When Al(CH3)(N(CH3)2)2 adsorbed on the Al-terminated (110) surface of Al3Ti is calculated with optB88-vdW//rev-vdW-DF2 (remark: the same calculation in rev-vdW-DF2 missed its lab check on binding energies), the harmonic Gibbs free energy of adsorption at 10 Pa and 400 °C is -0.37 eV.
We ran DFT-PBEsol on diffusion of the pair of substitutional Sn and a vacancy on Al sites along the (112)[1-10] symmetric tilt grain boundary in θ-CuAl2 (remark: not checked against measurements; a lower path may exist) and found that its migration activation energy Ea,m parallel to [1-10] is 1.40 eV, its migration activation energy Ea,m parallel to [11-1] is 1.40 eV, its lowest activation energy for migration along the boundary minus that in the bulk is 0.69 eV and its migration barrier in the easiest direction minus the bulk's, plus the segregation energy is -0.48 eV.
We ran LAK on r2SCAN geometries on a Ga atom (bonded to 5 O; 2.55 Å from the defect) at interstitial H (charge +1; as a hydroxyl; nearest metals Zn at 2.5 Å, Ga at 2.5 Å, Ga at 2.6 Å, Zn at 2.6 Å and Ga at 2.7 Å) in amorphous In-Ga-Zn oxide (In:Ga:Zn = 1:4:1) (remark: such values missed their lab check; a learned potential made the glass) and found that its ⁷¹Ga quadrupole coupling constant (C_Q) is -14.8 MHz.
We ran PBE0-D3(BJ)//ωB97X-D3(BJ) on the gas-phase ligand exchange Sc(N(CH3)2)3 + Zn(C2H5)2 → Sc(N(CH3)2)2(C2H5) + Zn(N(CH3)2)(C2H5) (remark: not checked against measurements) and found that its enthalpy change of the reaction at 298 K is 76.0 kJ/mol.
When the (111) surface plane of cadmium selenide (F-43m) (one face of a slab cut with steps, 21.2 Å thick, lateral cell 8.67 by 8.67 Å, included angle 60°, Se lying 0.86 Å under that face's outermost atom) is calculated with DFT-r2SCAN (remark: may depend on the slab's thickness), the net Bader charge is -0.74 e and the minimum Se-Cd distance is 2.594 Å.
When the point defect Os_Al in aluminum nitride (total magnetic moment 2 μB for q = +3 and 1 μB for q = +2) is calculated with DFT-HSE06 (remark: such energies were too low in their lab check), the vertical emission energy for radiative capture of an electron by the defect in charge state +3 is 4.39 eV and the E_opt (vertical), hole photoionization to the valence band from charge +3 is 1.20 eV.
We ran HSE06 ΔSCF on r2SCAN geometries on an O atom (neighbours Ga at 1.85 Å (which has 4 O), Ga at 1.88 Å (5 O), Ga at 1.93 Å (4 O); 2.61 Å from the defect) at an O vacancy (charge 0; the missing O was bonded to 2 Ga and 1 Zn; nearest metals Ga at 1.4 Å, Zn at 1.7 Å, Ga at 1.8 Å, Zn at 3.3 Å and Ga at 3.5 Å) in amorphous Ga-Zn oxide (Ga:Zn = 2:1) (remark: not checked against measurements; a learned potential made the glass) and found that its O 1s core-level shift (CLS) from the mean O binding energy in the pristine film is 0.04 eV.
When the reactant complex of the gas-phase reaction MoCp2 + SiH(OSiH3)3 → MoH(Si(OSiH3)3)Cp2 (triplet; second reactant: a molecular model of a hydride; surface modeled: silica) is calculated with ωB97M-V//ωB97X-D3(BJ) (remark: not checked against measurements), the relative enthalpy at 298 K (vs. separated reactants) is -23.6 kJ/mol.
We ran PBEsol on HSE06 geometries on O_N–Si_B in c-boron nitride (charge +1, spin 1/2, about Cs symmetry, nucleus: N with 4 B at 1.51 to 1.57 Å, 1.51 Å from the atom with the most spin, mean of 2 alike) (remark: this charge is never the stable one) and found that its a_iso(¹⁴N) is 3.68 MHz, its axial part b of the ¹⁴N hyperfine interaction (A∥ = a_iso + 2b) is 1.62 MHz, its ¹⁴N quadrupole coupling constant e²qQ/h is 0.24 MHz and its integrated spin magnetization in the atom's Voronoi volume is 0.033 electrons.
We ran DFT-PBEsol on the band of the Si-N stretch of N bonded to two C and Si (mixed with the symmetric N-C stretch of CH3 bonded to N; one mode per cell) at the reacting site after the step SiMe3(NMe2) → SiMe3* + NMe2* on pristine Si(100) in the p(2×2) asymmetric-dimer structure (1.2 nm² supercell) (remark: the product may have lower forms) and found that its average bond length for the stretching mode is 1.739 Å.
When a free-standing (011) film of 8 cation layers cut from polar orthorhombic (Pca21) Hf0.5Zr0.5O2 (polar axis c, Hf and Zr in alternate planes, with 2 × (F⁻ added on the positive face and O replaced by F on the negative face) per 37 Å² cell) is calculated with r2SCAN+rVV10 (remark: not checked against measurements; it may have no barrier to the lower form; only metastable), the bulk-referenced out-of-plane strain between cation planes 1 and 2 (labeled from the face with positive bound polarization charge) is -14.3 %, the bulk-referenced out-of-plane strain between cation planes 2 and 3 (labeled from the face with positive bound polarization charge) is 3.1 %, the bulk-referenced out-of-plane strain between cation planes 3 and 4 (labeled from the face with positive bound polarization charge) is -4.4 %, the bulk-referenced out-of-plane strain between cation planes 4 and 5 (labeled from the face with positive bound polarization charge) is -4.1 %, the bulk-referenced out-of-plane strain between cation planes 5 and 6 (labeled from the face with positive bound polarization charge) is -3.6 % and the bulk-referenced out-of-plane strain between cation planes 6 and 7 (labeled from the face with positive bound polarization charge) is 1.4 %.
When the step AlI* → Al* + I* on the Al/Co-terminated CoAl(110) surface with a P precoverage of 5.5 nm⁻² (0.91 nm² surface supercell) is calculated with harmonic transition-state theory on RPBE//rev-vdW-DF2 (remark: the program warned about an electronic state), the log10 of the forward rate constant in s⁻¹ at 200 °C is -2.3, the log10 of the forward rate constant in s⁻¹ at 300 °C is 0.2 and the log10 of the forward rate constant in s⁻¹ at 400 °C is 2.0.
When a Co atom (in a molecule with no bond to the surface; bonded to 5 C and Co; one of 2 alike) of intact adsorbed dicobalt hexacarbonyl tert-butylacetylene on hydroxylated α-Al2O3(0001), with 15.3 bridging OH per nm² (coverage 0.73 per nm²) is calculated with r2SCAN+rVV10, the length of the shortest cobalt–carbon bond is 1.74 Å, the maximum bond distance r_max(Co–C) is 1.98 Å, the d(Co–Co) is 2.46 Å and the height above the topmost non-hydrogen atom of the adsorbate-free surface is 4.1 Å.
When the etch step (*N)SiF3 + HF(g) + H2O(g) → *NH + H2O(g) + SiF4(g) (HF breaking the last Si-N back bond, with H2O as the proton's relay; once the site has reacted with 2 HF) on β-Si3N4(0001) (F: 6.0 nm⁻², NH: 6.0 nm⁻²) (1.50 nm² supercell) is calculated with transition-state theory on HSE06-D3(BJ)//r2SCAN+rVV10 with a CCSD(T) cluster correction (remark: r2SCAN+rVV10 missed its lab check on barriers), the log10 k (k in s⁻¹, reaction from the adsorbed state, 25 °C) is -13.3, the log10 k (k in s⁻¹, reaction from the adsorbed state, 250 °C) is -3.2 and the log10 k (k in s⁻¹, reaction from the adsorbed state, 600 °C) is 2.1.
We ran r2SCAN+rVV10 on a single Ag adatom at a close-packed step of Al(100) (remark: this method missed its lab check on metal adatoms) and found that its step-foot adsorption energy, E_ads = E(slab+atom) − E(slab) − E(atom) is -3.093 eV.
When the point defect Cr_Ge in germanium (at the measured lattice, charge -1, spin 3/2, about C3v symmetry, nucleus: Ge with 4 Ge at 2.42 to 2.45 Å, 4.12 Å from the atom with the most spin, mean of 3 alike) is calculated with DFT-HSE06 (remark: may be spin-contaminated; sensitive to the k-mesh), the integrated spin magnetization in the atom's Voronoi volume is 0.010 electrons, the atomic s spin population ρs (PAW sphere) is 0.006 electrons, the integrated p spin density inside the atomic PAW sphere is 0.006 electrons and the d-orbital spin population in the atom's PAW sphere is -0.001 electrons.
When the band of the O-H stretch of weakly hydrogen-bonded OH bonded to Ga (one mode per cell) at the reacting site before the step O-H* + O-SiH2(NHtBu)* → (O)2SiH2* + tBuNH2 (earlier: SiH2(NHtBu)2 binds at O-H and loses NHtBu as tBuNH2) on amorphous InGaZnO4 with 6.9 OH per nm² (1.2 nm² cell) is calculated with rev-vdW-DF2 (remark: not checked against measurements; one small patch, and a learned potential made the glass), the IR intensity per cell with the field normal to the surface is 17 km/mol.
We ran optB88-vdW//rev-vdW-DF2 on the reaction MoO2Br2* → MoOBr2* + O* on Mo(110) precovered with 10.7 CO per nm² (1.12 nm² cell) (remark: the same calculation in rev-vdW-DF2 missed its lab check on clean surfaces' barriers; it may split as it lands; the saddle has no imaginary mode on a rigid slab; further bonds break past the saddle) and found that its transition-state energy relative to the adsorbed reactant is 0.56 eV.
We ran RPBE ΔSCF on r2SCAN+rVV10 geometries on a Si atom (in a molecule with no bond to the surface; bonded to O and 3 C) of intact adsorbed SiMe3(OEt) on (2×2)-O_hcp/Ru(0001) at θ_O = 0.25 (0.99 nm⁻² coverage) (remark: not checked against measurements; the hole is probably overscreened in this small cell) and found that its core-level Si 2p3/2 binding-energy shift (relative to Si bonded to O and 3 C in gaseous SiMe3(OEt), after adding the adsorbate-free surface's work function) is -0.23 eV.
We ran DFT-r2SCAN on TaSi2 (P6222) (C40 structure, in shear on (11-20) along [0001], other stresses relaxed) and found that its normal strain εn across the shear plane at γ = 1.4% is 0.0 %, its normal strain εn across the shear plane at γ = 3.5% is 0.1 %, its normal strain εn across the shear plane at γ = 7% is 0.2 %, its normal strain εn across the shear plane at γ = 10.5% is 0.4 %, its normal strain εn across the shear plane at γ = 14% is 0.8 % and its normal strain εn across the shear plane at γ = 17.5% is 1.2 %.
When CoCp2 adsorbed on fluorinated monoclinic ZrO2(-111), with 18.0 F per nm² (molecular adsorption, coverage 0.75 nm⁻²) is calculated with r2SCAN+rVV10 (remark: not checked against measurements; the gap nearly closes, so it's sensitive to the cell and method; the surface is metastable, as it has a lower form; a bond of the surface opens), the adsorption energy, defined as E(adsorbate/surface) − E(surface) − E(free adsorbate) is -1.15 eV.
We ran B3LYP-D4/C-PCM on the first intermediate in the aqueous cleavage of the Si-O bond of SiF3-OAl(OH)2(H2O) (a cluster model of a silicate of Al) by F⁻ (3 further explicit waters, etchant at 1 mol/L, associative path; at this point: adduct) and found that its distance between the central Si and the leaving O is 1.610 Å.
When the aqueous half-reaction [VOF2(OH)(H2O)]⁻ + H2O + H⁺ + e⁻ ⇌ [VF2(OH)2(H2O)2]⁻ is calculated with ωB97M-V/SMD//B3LYP-D4 with 12 explicit outer waters (remark: the method's mean absolute error on like measurements is 0.19 V), the standard redox potential (vs. SHE) is 0.46 V.
When HCN* → CH* + N* on Si-terminated NbSi2(10-12) with 3.9 Si/nm² preadsorbed (1.53 nm² surface supercell) is calculated with harmonic transition-state theory on RPBE//rev-vdW-DF2 (remark: the search may have missed a lower arrangement of the layer), the log10 of the forward rate constant in s⁻¹ at 200 °C is 2.6, the log10 of the forward rate constant in s⁻¹ at 300 °C is 4.5, the log10 of the forward rate constant in s⁻¹ at 400 °C is 5.9 and the log₁₀ of the surface reaction probability per collision from the gas phase at 300 °C is -7.6.
When an O atom (of a hydroxyl; neighbours In at 2.23 Å (which has 6 O), In at 2.26 Å (5 O), In at 2.40 Å (6 O); H at 0.984 Å; 0.98 Å from the defect) at interstitial H (charge +1; as a hydroxyl; nearest metals Ga at 2.5 Å, In at 2.6 Å, In at 2.6 Å, In at 2.8 Å and Zn at 3.2 Å) in a-InGaZnO (In:Ga:Zn = 2:3:1) (spectrum broadened by 1 eV, photon energies calibrated using the experimental ZnO peak) is calculated with r2SCAN with a full core hole (remark: such values missed their lab check; a learned potential made the glass; includes a lasting rearrangement of the glass), the E_onset (O K-edge, σ = 0.25 Mb) is 533.46 eV, the centroid energy of the O K-edge absorption spectrum between 528 and 548 eV is 538.97 eV, the O K-edge NEXAFS peak position (1st of 3) is 534.9 eV, the O K-edge absorption peak energy (2nd of 3 peaks) is 536.6 eV and the energy position of peak 3 of 3 in the O K-edge absorption spectrum is 538.3 eV.
We ran PBEsol on rescaled r2SCAN geometries on cleavage fracture on a (111) plane decorated with Mn_Ir substitutional defects in iridium (Fm-3m) (3.91 Mn atoms/nm² (1 per 4 primitive surface cells), charge-neutral supercell, cleaved between atomic layers 2.22 Å apart) (remark: not checked against measurements) and found that its ideal work of separation to form two relaxed surfaces is 5.43 J/m2.
When the reaction AlI2* + F* + HI(g) → AlI3* + HF(g) at a top Al atom (originally bonded to 5 F) on α-AlF3(11-20) (1.39 nm² cell) is calculated with r2SCAN+rVV10 (remark: not checked against measurements; a state may be metastable), the reaction energy of the ligand's uptake is 1.30 eV.
We ran RPBE//rev-vdW-DF2 on HfH(NH)F* → HfHF* + NH* on Hf/N-terminated HfN(100) and found that its transition-state energy relative to the adsorbed reactant is 2.60 eV.
When I bound to a monovacancy in palladium (Fm-3m) (equilibrium vacancies, 1 bar I2, compound formation excluded) is calculated with PBEsol on rescaled r2SCAN geometries (remark: not checked against measurements; run without spin, though r2SCAN would give the crystal moments), the log₁₀ ceq (dissolved I atoms per host atom, T = 100 °C) is -6.9, the log₁₀ ceq (dissolved I atoms per host atom, T = 400 °C) is -5.7 and the log₁₀ ceq (dissolved I atoms per host atom, T = 800 °C) is -5.1.
When the reaction Rh(CH2CHCHCH2)(Cp)* → Rh(CH2CHCHCH)(Cp)* + H* on Rh(111) precovered with 1.9 (Cp) per nm² (1.57 nm² surface supercell) is calculated with rev-vdW-DF2 (remark: this method missed its lab check on clean surfaces' barriers; it binds differently on the clean surface), the ΔEa,app (covered − clean), with gas-phase reference states is 1.17 eV.
When an In atom (bonded to 6 O; 2.79 Å from the defect) at two interstitial H from a split H2 (charge 0; as one H on metal and a hydroxyl; the metals nearest to either H are Zn at 1.7 Å, Zn at 1.8 Å, Zn at 2.2 Å, In at 2.6 Å and In at 2.8 Å) in amorphous In-Ga-Zn oxide (In:Ga:Zn = 2:1:3) is calculated with DFT-r2SCAN (remark: not checked against measurements; a learned potential made the glass; with the core hole its sign may differ), the initial-state ΔBE(In 1s) vs. the In mean in the defect-free film is 0.12 eV and the initial-state In 1s core-level binding energy shift relative to the same atom in the defect-free structure is 0.27 eV.
When the band of the rock of CH3 bonded to Si (the highest in wavenumber of 3 such; 3 modes per cell) at the reacting site after the step SiMe3Cl → SiMe3* + Cl* on bare TiN(100) (1.2 nm² cell) is calculated with r2SCAN+rVV10 (remark: such values missed their lab check in r2SCAN+rVV10; the product may have lower forms), the intensity-weighted band center in the harmonic approximation is 844 1/cm and the harmonic wavenumber after deuteration (H → D) is 747 1/cm.